Computed values

| Formula | Symmetry | Case | Method | Remark | Result |
|---|---|---|---|---|---|
| tetragonal Pt₆NiBi | P4/mmm, No. 123 | - | GGA-PBEsol | - | density of states within about 0.2 eV of the Fermi level 1.379 states/eV per atom; spin polarisation near the Fermi level -45.10 %; shear modulus (Hill average) 50.11 GPa; Young's modulus (Hill average) 139.7 GPa; elastic constant C11 275.7 GPa; elastic constant C12 209.6 GPa |
| ZrGaAl2 | I4/mmm | - | MS1 | - | computed band gap 0.0 eV |
| monoclinic C₇H₈As₂O₂ | Cc, No. 9 | - | AK13 | doubtful | hole mass (harmonic mean over directions) 3.834 m_e |
| InSiP | R3m | - | SCAN | doubtful | mean electron mass 0.31 electron masses |
| tetragonal In₄Ga₃AlP₈ | P4̄m2, No. 115 | - | r²SCAN | - | hole mass (harmonic mean over directions) 0.226 m_e; median energy of the optical transitions 4.703 eV |
| rhombohedral MgCd₂Sn₂Te₅ | R3̄m, No. 166 | - | HSE | - | energy of formation -0.5 eV per atom |
| orthorhombic FeGaAl | Pmmm, No. 47 | - | PBEsol+DMFT | - | largest lasting moment of a d shell in the paramagnet 0.386 μB; largest instantaneous moment of a d shell 1.711 μB; mass enhancement of the quasiparticles 1.469 |
| trigonal HfPt₂S₂Se₄ | P3m1, No. 156 | -2.4% biaxial strain parallel to (0001) | rev-vdW-DF2 | - | energy relative to the unstrained cell 12.47 meV/atom; mean in-plane stress, positive in tension -3.855 GPa |
| monoclinic Zr₂TaS₅Te | Cm, No. 8 | -1% biaxial strain parallel to (001) | HSE06+D3(BJ) | - | energy relative to the unstrained cell 1.959 meV/atom; mean in-plane stress, positive in tension -1.431 GPa |
| cubic KAc₂OsSe₆ | Fm3̄m, No. 225 | - | SevenNet-0 (machine-learned potential) | - | volume 28 Å³ per atom |
| monoclinic C₈H₁₈N₂O₄ | C2/m, No. 12 | - | HSE06+D3(BJ) | doubtful: it includes the strain energy of another functional's geometry | energy of formation -0.5 eV per atom |
| L12 TiPt₃ | - | -2% uniaxial deformation along [110] | PET-OMAD-S (machine-learned potential) | - | energy relative to the unstrained cell 6.353 meV/atom; uniaxial stress, positive in tension -7.154 GPa |
| hexagonal LuIrAl | P6̄2m, No. 189 | -2.4% biaxial strain parallel to (0001) | PET-OMAD-S (machine-learned potential) | - | volume 18 Å³ per atom |
| AgSc4AlSe8 | P-42m | - | r²SCAN | doubtful | mean electron mass 2.94 electron masses |
| wurtzite-kesterite Ag₂ZnSiS₄ | - | under uniaxial strain of +3% in the [010] direction, other dimensions fixed | GGA-PBEsol | - | mean electron mass 0.19 electron masses |
| rhombohedral Lu₄Sn₃PbO₁₄ | R3̄m, No. 166 | - | r²SCAN | - | volume 13 Å³ per atom |
| tetragonal MoFe₂Ni₅ | I4/mmm, No. 139 | - | r²SCAN | doubtful | volume 11 Å³ per atom |
| C4H9NO4Se | Pc | - | HSE06+D3 | - | shortest distance from O to its first shell of neighbours 1.037 Å; longest distance from O to its first shell of neighbours 1.273 Å |
| hexagonal Pt₂In | P6₃/mmc, No. 194 | -2% biaxial strain parallel to (0001) | TPSS | - | density of states within about 0.2 eV of the Fermi level 0.259 states/eV per atom |
| ScAu6Zn | P4/mmm | - | SevenNet-l3i5 (machine-learned potential) | - | energy of formation -0.3 eV per atom |
| AgInSn | F-43m | - | GGA-PBEsol | - | energy of formation 0.0 eV per atom |
| rhombohedral LaPdCuCd | R3m, No. 160 | - | GGA-PBEsol | - | volume 21 Å³ per atom |
| monoclinic SnIBr₂ | C2/m, No. 12 | -2% biaxial strain parallel to (001) | evGW0@r2SCAN | - | computed band gap 4.4 eV |
| orthorhombic CaMn₂O₃ | Cmmm, No. 65 | - | BEEF-vdW | - | net moment 1.2 μB per atom |